crystal	symmetry	system	theory	remark	result
amorphous In-Ga-Zn oxide (In:Ga:Zn = 2:3:1)	-	O atom (bonded to 2 In and 2 Ga; 2.57 Å from the defect) at interstitial H (charge -1; as a hydroxyl; nearest metals Ga at 2.3 Å, In at 2.7 Å, In at 2.8 Å, In at 3.1 Å and Ga at 3.2 Å)	LAK on r2SCAN geometries	such values missed their lab check; a learned potential made the glass; it may ionize in a larger cell; metals trap two of the electrons, and in HSE06 such forms are almost never as stable as charge +1	¹⁷O quadrupole coupling constant (C_Q) -3.42 MHz
Si₀.₅Ge₀.₅(100) passivated with OH on the Si end and H on the Ge end of every dimer, switching sides from one dimer to the next in the row	-	O atom (in O3Ru; bonded to Ru) of reacted RuO4 (split into O2Ru (on Ge and Si), O (on Si) and O (on Ge and Si)), surface coverage 0.82 nm⁻²	HSE06 ΔSCF on r2SCAN+rVV10 geometries	not checked against measurements; one random arrangement of the alloy; other products may be lower; less sure, as electrons probably drifted into a level that the hole pulls down	EB(O 1s) − EB(O 1s, O bonded to Ru in RuO₄ gas) -4.66 eV
alpha-cristobalite SiO₂ (101) surface carrying 4.9 × 10¹⁴ single silanols/cm²	-	band of the C-C stretch of CH3 bonded to C (mixed with the rock of CH3 bonded to C; the lower in wavenumber of 2 such; 3 modes per cell) at the reacting site after the step O-H* + Hf(OEt)4 → O-Hf(OEt)3* + EtOH, cell area 1.6 nm²	r2SCAN+rVV10	such values missed their lab check in r2SCAN+rVV10; the product may have lower forms	intensity-weighted mean harmonic frequency 922 cm⁻¹; harmonic frequency ω of the deuterated analog (D for H) 758 cm⁻¹
gallium zinc oxide (amorphous, 2 Ga per 1 Zn)	-	O atom (bonded to 2 Ga and 1 Zn; 3.07 Å from the defect) at an O vacancy holding one H (charge +1; as H on metal; the missing O was bonded to 2 Ga and 1 Zn; nearest metals Zn at 1.7 Å, Ga at 1.8 Å, Ga at 3.1 Å, Ga at 3.3 Å and Ga at 3.3 Å)	HSE06 on r2SCAN geometries	such values missed their lab check; a learned potential made the glass	¹⁷O quadrupole coupling constant (C_Q) 4.33 MHz
bare, unpassivated (110) GaAs	-	Al atom (in C2H6Al; bonded to 2 C, and to 2 As of the surface) of the adsorbed product of the step AlMe3 → AlMe2* + Me*, surface coverage 0.74 nm⁻²	r2SCAN+rVV10	the product may have lower forms	smallest bond length d(Al–C) 1.95 Å; maximum bond distance r_max(Al–C) 1.97 Å; minimum Al–As bond distance to the substrate 2.56 Å; largest Al(adsorbate)–As(surface) bond distance 2.67 Å; z coordinate relative to the highest non-hydrogen atom of the slab without adsorbate 1.5 Å
freestanding (110)-oriented film of rocksalt AlN (Fm-3m, 10 cation layers thick)	-	2 by 2 cell, each surface having taken up 5 H₂O for every 46 Å²	r2SCAN+rVV10	the same calculation in HSE06 missed its lab check; some molecules are loosely bound and turn easily; sensitive to the arrangement of H; the k-mesh can miss a band edge	IE from the bulk valence band edge (two-face mean) 2.94 eV
Pd/Ti(0001) (single adatom, B step, triangular microfacet)	-	-	PBEsol	-	nearest-neighbor Ti distance at the step foot 2.54 Å; magnitude of the Hirshfeld spin moment at the step's foot 0.00 μ_B
wurtzite ZnO doped with Ga (4.17% of cation sites), charge-compensated by cation vacancies (2.08% of cation sites)	-	0 GPa, one Zn₄₅Ga₂O₄₈ quasirandom supercell, lowest of the unconstrained ferroelectric switching paths found, 48 formula units	HSE06 on r2SCAN+rVV10 geometries	not checked against measurements	transition-state energy for polarization switching, relative to the initial polar state 42.4 meV per formula unit
silicon dangling bond back-bonded to three oxygen atoms near the interface of SiO₂ with Si(110)	-	4.3 Å into the amorphous SiO2 from interface 2, total charge 0, reaction: Si-H + HCl → Si-Cl + H2	HSE06 + transition-state theory with a kT/h prefactor	one path at one site in one model; the reactants have a lower arrangement; not checked against measurements	common logarithm of the forward rate coefficient in s⁻¹, with zero-point correction, at 125 °C 0.7; common logarithm of the forward rate coefficient in s⁻¹, with zero-point correction, at 400 °C 5.9
surface reaction CH₃CH₂I_ads → C₂H₅_ads + I_ads on Ir(111) with 11.6 × 10¹⁴ cm⁻² of preadsorbed F	-	surface cell area 1.03 nm²	harmonic transition-state theory on RPBE//rev-vdW-DF2	any barrier to entering the layer is left out	log10(sr) at 300 °C, with sr the reactive sticking coefficient without blocking by the layer 0.0
wurtzite ZnO	P63mc	F on O's site next to interstitial H, net spin 1 μB at charge +1 and 0 μB at charge 0	r2SCAN + one-dimensional multiphonon theory with HSE06 coupling	one charge is never the lowest (negative U); the pair isn't bound at some charges; one vibration describes it poorly; such values missed their lab check badly, and real capture can be far faster	direct MPE hole capture cross section at 300 K (initial charge 0) 8.4e-16 cm²
HfZrO4	Pc	Cr on Hf's site, polar orthorhombic phase, Hf and Zr in alternate (001) planes, charge +1, spin 1/2, about C1 symmetry, nucleus: Cr with 6 O at 1.61 to 2.13 Å, part of the defect and with the most spin	HSE06	transition-metal guests' couplings missed their lab check; may be spin-contaminated; the orbital term is left out, and may be large	Fermi contact hyperfine coupling of ⁵³Cr 27.6 MHz; anisotropic hyperfine constant b of ⁵³Cr (A∥ = a + 2b) 27.2 MHz
a-In–Ga–Zn–O with cation ratio In:Ga:Zn = 1:3:6	-	In atom (bonded to 5 O and 1 H; to 5 O without the defect; 2.23 Å from the defect) at interstitial H (charge -1; as H on metal; nearest metals Zn at 1.6 Å, In at 2.2 Å, Zn at 2.6 Å, Ga at 2.7 Å and Ga at 3.1 Å)	HSE06 on r2SCAN geometries	such values missed their lab check, which had only other elements; a learned potential made the glass; usually not the lowest form at this charge; includes a lasting rearrangement of the glass	¹¹⁵In quadrupole coupling C_Q (eQV_zz/h) 183 MHz
m-zirconium dioxide	-	aluminum-vacancy pair (Al_Zr–V_O), charge +2, spin 1/2, on the O site with 3 Zr at a mean 2.09 Å, about C1 symmetry, nucleus: Zr with 7 O at 2.04 to 2.30 Å, 4.35 Å from the atom with the most spin	r2SCAN on HSE06 geometries	the isotropic part lacks core polarization; in a test radical the isotropic part was over 25% off the all-electron value	Zr-91 spin-dipolar hyperfine constant A_dip (A∥ = A_iso + 2A_dip) -2.13 MHz
oxygen interstitial (O_i) in the vicinity of the SiO₂–4H-SiC(112̄0) interface	-	1.4 Å into the 4H-SiC from interface 1, bonded to 2 Si at charge +2, bonded to 3 Si at charge -2	HSE06	one site in one model; its rebonding leaves an atom further out short of a bond; the defect moves or rebonds away from this site; this method missed its lab check	isotropic C1̄3 HFC of the atom with the most spin, q = +1 95.9 MHz
hexagonal La2O3	P-3m1	F on O's site next to Si on La's site, charge +1, spin 1/2, on the O site with 6 La at a mean 2.73 Å, about C1 symmetry, nucleus: La with 7 O at 2.34 to 2.79 Å, 3.85 Å from the atom with the most spin	HSE06	this charge is never the stable one; the cell is far too small for this state	spin-up minus spin-down electron count in the atom's Voronoi cell 0.005 electrons; d-orbital spin population in the atom's PAW sphere 0.003 electrons; f-electron spin density integrated over the atomic PAW sphere 0.002 electrons
single Sr atom on unsupported 1H-phase TaS₂ monolayer with one substitutional O at an upper-face S site	-	-	RPBE on rev-vdW-DF2 geometries	the same calculation in r2SCAN+rVV10 missed its lab check	binding strength at the deepest site, measured from the isolated atom (positive if bound) 4.65 eV; saddle-point energy for permeation relative to the free atom -1.07 eV; ΔE at the most stable site, relative to an adatom on the defect-free sheet -0.54 eV; ETS for penetration vs. adatom on the pristine sheet 3.05 eV
Al(CH₃)₂Cl(a) → Al(CH₃)Cl(a) + CH₃(a) on Al-terminated Al₃Ti(110) with 3.6 adsorbed CH₃CH(CH₃)O per nm²	-	surface cell area 1.4 nm²	RPBE//rev-vdW-DF2	the layer rearranges into a higher form than its reference, and a lower one may exist; an adsorbed state may be short-lived; no saddle, and the path may rise further; the reactant is unbound in this method, so this means little	forward barrier on the proposed reaction coordinate, measured from the adsorbed reactant 0.84 eV
2H-molybdenum disulphide	No. 194	interstitial nitrogen atom	HSE06	a lower state may be missing; this method missed its lab check on levels	zero-phonon line for hole capture in charge state -1 0.68 eV; relaxation energy E_rel (hole capture, initial charge -1) 0.09 eV; mean phonon energy of the q → q + 1 hole-capture transition with q = -1 30 meV; lower-bound Huang-Rhys factor for capture of a hole by the defect with charge -1 3.0; classical hole capture barrier from the configuration coordinate diagram (initial charge -1) 0.96 eV; emission peak energy for radiative hole capture in charge state -1 0.59 eV
C replacing O, plus added F, near the interface of an amorphous SiO₂ layer on amorphous InGaZnO₄	-	in the amorphous InGaZnO₄, 5.4 Å away from interface 1	HSE06	one site in one model	spin-only total magnetic moment of the supercell, charge state +5 0.00 μ_B
CH3CHCH2N(CH3)CH3 adsorbed on Ni/Si-terminated NiSi(010) (axes b < a < c)	-	-	rev-vdW-DF2	-	shortest C–Si bond length between adsorbate and surface 1.94 Å; shortest N–Si bond length between adsorbate and surface 2.05 Å; maximum C-C bond length within the adsorbate 1.54 Å; longest C-N bond length in the adsorbate 1.50 Å
α-Al2O3	R-3c	Hf on Al's site next to Zr on Al's site, charge 0, atom: Zr with 6 O at 2.08 to 2.19 Å and 1 Hf at 2.60 Å, part of the defect	PBEsol ΔSCF on r2SCAN geometries	such values missed their lab check, which had only other elements; less sure, as charge may have moved towards the hole	Zr 3d XPS chemical shift vs. Zr on the Al site (q = +1) -3.18 eV
Ti-doped polar orthorhombic Hf₀.₅Zr₀.₅O₂ (Pca2₁) with Ti on 12.5% of cation sites	-	(001) layer under equibiaxial strain of +2%, one Hf₁₄Zr₁₄Ti₄O₆₄ special quasi-random cell, domain-wall-free switching through Pbcm with oxygen displaced across the cation layers	HSE06 on r2SCAN+rVV10 geometries	not checked against measurements	transition-state energy for polarization switching, relative to the initial polar state 191.3 meV per formula unit
polar orthorhombic (Pca21) Hf₀.₇₅Zr₀.₂₅O₂ with Sr on 3.12% of the cation sites and compensating vacancies on 1.56% of the O sites	-	zero stress, single Hf₂₃Zr₈SrO₆₃ SQS, homogeneous polarization switching via Pbcm, O ions crossing the cation planes	r2SCAN+rVV10	not checked against measurements	transition-state energy for polarization switching, relative to the initial polar state 152.0 meV per formula unit; energy offset of the reversed-polarization state from the starting state, without dopant migration -1.6 meV per formula unit; spontaneous polarization Ps (half the switched charge along c) 65.5 μC cm⁻²
additional rhodium atom in the amorphous GeO₂ matrix	-	EF halfway between the valence and conduction band edges	DD-PBE0 on r2SCAN geometries	not checked against measurements; a learned potential made the glass; this method may prefer other sites	thermodynamically stable charge state 1 e
antiferrodistortive STO	-	cobalt-on-titanium substitution, charge +1, spin 1, about C1 symmetry, nucleus: O with 1 Co at 1.85 Å, 1 Ti at 2.14 Å and 4 Sr at 2.69 to 2.76 Å, 1.85 Å from the atom with the most spin	HSE06	a lower, rearranged state exists; some of the distortion may be the host's own	oxygen-17 hyperfine interaction tensor eigenvalue closest to zero -12.7 MHz; oxygen-17 hyperfine interaction tensor eigenvalue with the middle absolute value -19.4 MHz; principal component of A(¹⁷O) with the largest absolute value 21.4 MHz; core contribution to the ¹⁷O Fermi contact term -9.50 MHz
gaseous ZrCp2Me2	-	name: bis(cyclopentadienyl)dimethylzirconium	binary-encounter-Bethe (BEB) theory on Hartree-Fock orbitals with an ωB97M-V threshold	not checked against measurements	total ionisation cross section σ_ion for 10 eV electrons 0.783 Å²
HfSiO4	I41/amd	N on O's site next to Si on Hf's site, charge 0, spin 1/2, about Cs symmetry, nucleus: O with 1 Si at 1.63 Å and 2 Hf at 2.12 to 2.28 Å, 2.92 Å from the atom with the most spin, mean of 2 alike	HSE06	-	oxygen-17 hyperfine interaction tensor eigenvalue closest to zero 0.85 MHz; oxygen-17 hyperfine interaction tensor eigenvalue with the middle absolute value 0.94 MHz; principal component of A(¹⁷O) with the largest absolute value -4.81 MHz; core contribution to the ¹⁷O Fermi contact term 1.29 MHz
bare GaN(10-10)	-	C atom (in C8H13Pt; bonded to 3 H and Pt; one of 2 alike) of reacted Pt(MeCp)Me3 (split into C8H13Pt (on Ga and N) and CH3 (on Ga)), coverage 1.01 per nm²	PBEsol ΔSCF on r2SCAN+rVV10 geometries	its lab check passed, but had no case like this; other products may be lower	C 1s core ionization energy (relative to the vacuum level of the surface with no adsorbate, calibrated using one experimental peak) 288.97 eV
monoclinic hafnia	No. 14	nitrogen-tin pair (N_O–Sn_Hf), charge +2, spin 1/2, on the O site with 3 Hf at a mean 2.08 Å, about C1 symmetry, nucleus: O with 3 Hf at 2.05 to 2.11 Å, 2.71 Å from the atom with the most spin	r2SCAN on HSE06 geometries	-	electric quadrupole interaction constant eQV_zz/h of O-17 -0.76 MHz; spin-up minus spin-down electron count in the atom's Voronoi cell 0.031 electrons
second transition state in the aqueous cleavage of the Si-Si bond of Si(OH)3-Si(GeH3)3 (a cluster model of SiGe) by HF	-	3 further explicit waters, etchant at 1 mol/L, associative path; at this point: Si-Si breaks	ωB97M-V/SMD//B3LYP-D4	-	Si-Si WBO (bond to leaving group) 0.22; IAO-derived charge of the silicon center 1.92 e; IAO partial charge of the leaving silicon atom -0.40 e
a shorted capacitor of polar (Pca21) ZrO2 (001) between W(110) electrodes	-	8 cation planes thick, bcc W strained to fit the film, abrupt single-domain model, polarization counted from cubic fluorite, with 1 O removed for each outermost cation at its top interface, polarized toward the top interface	HSE06 band edges on the r2SCAN+rVV10 line-up	this method missed its lab check	Φn (P pointing away from the interface) 1.79 eV; electron barrier height for polarization directed toward the interface 0.90 eV; depth of the valence-band maximum below the electrode Fermi level (P away from the interface) 3.77 eV; depth of the valence-band maximum below the electrode Fermi level (P toward the interface) 4.66 eV